Simulation summary

Formula	Space group	System	Functional	Remark	Result
pristine Ru(0001)	-	N atom (bonded to H and 2 C, and to Ru of the surface) of intact adsorbed imidazole, coverage 0.99 × 10¹⁴ cm⁻²	PBEsol ΔSCF on r2SCAN+rVV10 geometries	not checked against measurements	core-level N 1s binding-energy shift (relative to N bonded to H and 2 C in gaseous imidazole, after adding the adsorbate-free surface's work function) -1.33 eV
dissociation of gas-phase CF3CHFCHF2⁺ into CF3CHFCHF⁺ and F	-	parent molecule: 1,1,1,2,3,3-hexafluoropropane	ωB97M-V//ωB97X-D3(BJ)	not checked against measurements	ΔE of dissociation at 0 K 2.16 eV
clean mixed-dimer InP(001)-(2×4) surface	-	reaction Ga(C2H5)3(g) → Ga(C2H5)2* + C2H5* (dissociative adsorption; Ga(C2H5)2 goes to the P atom and C2H5 to the In atom) at the two atoms of one dimer (bare In and bare P), surface cell area 2.77 nm²	r2SCAN+rVV10	this method missed its lab check on barriers; a lower path may exist	Ea (relative to the adsorbed state) 0.47 eV; apparent activation energy (TS relative to the separated reactants) -0.67 eV; ΔE‡_rev 0.72 eV
amorphous Al2O3 with 7.2 OH per 100 Å² of surface	-	reaction Mo(CO)6 → Mo(CO)5* + CO at a full inhibitor layer of butanoic acid (bound by nPrCOOH + OH* → C4H7O2* + H2O; 4.5 per nm²), less one molecule per cell,, surface cell area 1.11 nm², p = 10 Pa	transition-state theory on HSE06-D3(BJ)//r2SCAN+rVV10	not checked against measurements; an unconfirmed saddle; one patch of a glass that a learned potential made; the reference layer relaxed to a lower form; the slab has a lower form; with estimated vibrations	lg(k/s⁻¹) for the reaction starting from the adsorbed state, 250 °C -8.9
HfZrO4	P-1	Mg substitutional on Hf (Mg_Hf), ordered phase of the alloy	r2SCAN with HSE06 band edges + a polaron self-interaction correction	a charge may not be stable	zero-phonon line for electron capture in charge state -1 4.18 eV; relaxation energy for electron capture in charge state -1 1.23 eV; average phonon energy ⟨ħω⟩ for electron trapping at a defect of charge -1 55 meV; lower limit of the Huang-Rhys parameter for electron capture at q = -1 22.4; classical activation energy for non-radiative electron capture by a centre of charge -1 1.78 eV; spectral width of the emission at T = 300 K (e⁻ capture, initial q = -1) 0.69 eV
the reaction CHCHC* → CHC* + CH* on Ir(211)	-	-	rev-vdW-DF2	this method missed its lab check	reaction barrier measured from the adsorbed reactant 1.40 eV
gas-phase dissociation Ni(EtCp)F⁺ → Ni(EtCp)⁺ + F	-	-	ωB97M-V//ωB97X-D3(BJ)	not checked against measurements; spin-contaminated; a ground state's spin is unsure	ΔE of dissociation at 0 K 3.64 eV
gaseous tetrakis(tert-butoxo)tin (Sn(OtBu)4)	-	O atom (bonded to C and Sn; one of 4 alike), isolated molecule	RPBE ΔSCF on r2SCAN+rVV10 geometries	-	vacuum-referenced O 1s core-level binding energy calibrated against one experimental peak 536.29 eV; oxygen 1s core-electron binding energy shift (ΔCEBE) from O bonded to 2 H in gaseous H2O -3.61 eV
single W atom on Te-deficient freestanding monolayer 1H-MoTe2, one Te atom removed from the top surface	-	landing site when arriving from above, periodic 62-atom sheet	HSE06+rVV10 on r2SCAN+rVV10 geometries	-	energy of the highest occupied state referenced to the atom-side vacuum level -5.05 eV; lowest unoccupied level relative to vacuum on the atom side -4.10 eV
amorphous HfO2 layer between (001)-oriented TiN electrodes with an additional 5.2 oxygen atoms per square nanometre	-	O vacancy (4.2 Å into the amorphous HfO2 from the electrode's outer plane; nearest its centre are O at 0.2 Å, Hf at 1.9 Å and Hf at 2.1 Å) in a stack	PBEsol on r2SCAN geometries	atoms' shifts narrowly missed their lab check; one small model of the interface; the stack has a lower, rebuilt form; includes a wider rearrangement of the stack; atoms move off their sites; the defect has rebonded away from its first site	defect-induced O 1s BE shift in the initial-state approximation (one atom, 0.2 Å from the defect center) 0.19 eV; defect-induced Hf 4f BE shift in the initial-state approximation (one atom, 1.9 Å from the defect center) 0.20 eV; defect-induced Hf 4f BE shift in the initial-state approximation (one atom, 2.1 Å from the defect center) 0.29 eV; defect-induced Hf 4f BE shift in the initial-state approximation (one atom, 2.2 Å from the defect center) 0.12 eV; defect-induced O 1s BE shift in the initial-state approximation (one atom, 2.3 Å from the defect center) 0.23 eV; defect-induced O 1s BE shift in the initial-state approximation (one atom, 2.4 Å from the defect center) 0.07 eV
gas-phase reaction PF3 + H2O → PF2(OH) + HF	-	-	ωB97M-V//PBE0-D3(BJ)	not checked against measurements	reaction enthalpy at 298 K 18.8 kJ/mol; Gibbs energy change on reaction at 298 K and 1 bar 19 kJ/mol; Gibbs energy change on reaction at 500 K and 1 bar 18 kJ/mol; Gibbs energy change on reaction at 700 K and 1 bar 18 kJ/mol
amorphous HfO2 with 6.7 OH per 100 Å² of surface	-	reaction C6H13S* + H* → HexSH at a full inhibitor layer of hexanethiol (bound by HexSH + OH* → C6H13S* + H2O; 4.2 per nm²), 1.19 nm² surface unit cell	transition-state theory on HSE06-D3(BJ)//r2SCAN+rVV10	r2SCAN+rVV10 missed its lab check on layers' densities and losses; one patch of a glass that a learned potential made	forward Arrhenius activation energy at 250 °C 0.39 eV; log10 k_fwd (k_fwd in s⁻¹) at 250 °C 9.2; log10 of the reverse rate constant in s⁻¹ at 250 °C 11.2; activation energy from the local Arrhenius slope for gaseous product desorption at 250 °C 1.03 eV; log10 of the desorption rate constant of the gaseous product in s⁻¹ at 250 °C 8.8